With GGA-PBE, we obtain for rhombohedral FOY a bulk elastic modulus of 129 GPa.

Calculations on hexagonal CaIn₂P₂ in P6₃/mmc, no. 194 with r2SCAN+rVV10 yield a bulk elastic modulus of 62 GPa.

Calculations on Pd3Ga in Pnma with GGA-PBE yield a bulk elastic modulus of 150 GPa.

Calculations on rhombohedral Be₂EuGe₂Li₃ in R3̄m, no. 166 with r2SCAN+rVV10 yield a bulk elastic modulus of 47 GPa.

With r2SCAN+rVV10, we obtain for rhombohedral K₂MgO₆Se₂ in R3̄m, no. 166 a bulk elastic modulus of 62 GPa.

Calculations on Y2ScB4N in R-3m with GGA-PBE yield a bulk elastic modulus of 170 GPa.

With GGA-PBE, we obtain for tetragonal B₄EuRu₄ in P4₂/nmc, no. 137 a bulk elastic modulus of 231 GPa.

With r²SCAN, we obtain for orthorhombic CoPRe in Pnma, no. 62 (spin-restricted) a bulk elastic modulus of 296 GPa.